First-principles data

With rVV10, we obtain for Ag2CS3 (space group P21/m) (remark: without LO-TO splitting) a highest-frequency Γ mode without LO–TO splitting of 874 1/cm.